DFT results

## kesterite-type SnMgCu2Se4, Sb-on-Sn substitution
r2SCAN with HSE06 band edges results
donor level (0/+) above Ev: 0.61 eV
donor level (0/+) below Ec: 0.36 eV

## Al2Ag2TeS3 in C2, Ni-on-Al substitution
DD-RSH-CAM results
donor level (0/+) above Ev: 0.22 eV
donor level (0/+) below Ec: 2.89 eV
acceptor level (-/0) above Ev: 0.47 eV
acceptor level (-/0) below Ec: 2.63 eV

## calcium bismuth vanadium oxide (Ca2BiVO6) in Cmc21, Sn-on-Bi substitution
r2SCAN with HSE06 band edges results
zero-phonon line for hole capture in charge state -1: 2.23 eV
Franck–Condon shift for hole capture at charge -1: 0.96 eV
mean phonon energy Eph for capture of a hole by the -1 charge state: 51 meV
lower bound on the electron–phonon coupling strength (Huang–Rhys S) for hole capture at defect charge -1: 18.8
classical hole capture barrier from the configuration coordinate diagram (initial charge -1): 0.42 eV
free-to-bound emission peak (radiative hole capture, initial q = -1): 1.27 eV

## lithium tantalum niobium oxide (Li4Ta3NbO12) in R3, Nb-on-Ta antisite, on the 3a site, fractional coordinates 0, 0, 0.39
r2SCAN with HSE06 band edges results
acceptor level (-/0) above Ev: 4.55 eV
acceptor level (-/0) below Ec: 0.63 eV

## CuAlSnSe4 in I-4, Co on Sn's site
r2SCAN+rVV10 with HSE06 band edges results
donor level (0/+) above Ev: 0.25 eV
donor level (0/+) below Ec: 1.34 eV
acceptor level (-/0) above Ev: 0.53 eV
acceptor level (-/0) below Ec: 1.06 eV
double acceptor level (2-/-) above Ev: 1.21 eV
double acceptor level (2-/-) below Ec: 0.38 eV

## strontium palladium fluoride (SrPdF4) in I4/mcm, (101) surface, top layer F, then Sr, from the bulk band edges
r2SCAN meta-GGA results
valence band maximum below the vacuum level: 4.99 eV

## aluminum nitride (AlN), migration of the As_N–V_N pair, q = +1
r2SCAN meta-GGA results
migration barrier within the (0 0 1) plane: 4.89 eV
max. ETS over solute jumps: 3.44 eV
3D migration energy Em (upper bound): 5.06 eV

## cobalt germanide (Co2Ge) in Pnma, (210) surface, top layer CoGe, then Co
r2SCAN meta-GGA results
Δz of surface Ge (positive away from the slab center): 0.17 Å
Δz of surface Co (positive away from the slab center): -0.11 Å

## PtGeSe in Pca21, (010) surface, top layer Se, then Pt
r2SCAN meta-GGA results
occupied surface-state energy relative to the VBM: 0.18 eV
azimuthally averaged tensile surface stress: 1.4 N/m

## bismuth copper oxide (Bi2Cu3O8) in P21/c, (010) surface, top layer Bi, then O
r2SCAN meta-GGA results
work function Φ: 4.21 eV

## Gd2Tl in P63/mmc, (0001) surface, ending in half a plane of Gd over GdTl
r2SCAN meta-GGA results
Δz of surface Gd (positive away from the slab center): -0.18 Å

## polar orthorhombic ZrO2, Na interstitial, growth conditions giving the lowest defect formation energy
r2SCAN with HSE06 band edges results
remark: further charges may be stable
formation energy at the VBM for charge state +1: -0.83 eV
formation energy at the VBM for charge state 0: 4.01 eV

## GaCa2GeP in P21/m, (100) surface, top layer CaP, then Ca
r2SCAN+rVV10 results
Δz of surface P (positive away from the slab center): 0.16 Å
Δz of surface Ca (positive away from the slab center): -0.27 Å

## BaSi6ON8 in Imm2, N-site vacancy, 4c (0.23, 0, 0.44)
HSE06 hybrid DFT results
triple acceptor level (3-/2-) above Ev: 5.36 eV
triple acceptor level (3-/2-) below Ec: 0.26 eV

## NbPt2Zn in P4/mmm, (001) surface, ending in Zn over Pt
r2SCAN meta-GGA results
work function Φ: 3.57 eV

## Ca2CrN3 in P-1, (010) surface, ending in Ca over N, from the bulk band edges
r2SCAN meta-GGA results
remark: The ionisation energy lies outside the usual range, so it may be wrong
valence band maximum below the vacuum level: 1.73 eV